| Crystal | Theory | Remark | σGB (grain boundary energy) [J/m²] |
|---|---|---|---|
| the Σ3 (11-1)/(-1-15)[1-10] asymmetric tilt grain boundary in rock-salt TaC | RPBE | not checked against measurements | 1.876 |